Calculated properties

* gaseous tBuOH, name: tert-butanol: ωB97X-D3(BJ) least positive Hirshfeld (stockholder) charge carried by any one CH3 group 0.01 e, highest net charge on an individual CH3 group from Hirshfeld population analysis 0.02 e, Hirshfeld charge on the C atom not bonded to H 0.05 e, Hirshfeld charge summed over the atoms of the OH moiety -0.08 e